At the r2SCAN+U level, MgFeVO4 in P41 shows a Vzz(Mg) of 0.168 ×10²¹ V/m², an asymmetry parameter of the electric field gradient at Mg of 0.75, an absolute value of the nuclear quadrupole coupling constant of magnesium of 0.810 MHz, a maximum magnesium nuclear quadrupole resonance (NQR) frequency of 0.223 MHz, a Vzz(Fe) of 1.31 ×10²¹ V/m² and an asymmetry parameter of the electric field gradient at Fe of 0.74.
According to r²SCAN, AlIrMnV in F-43m has a computed Eg of 0.00 eV.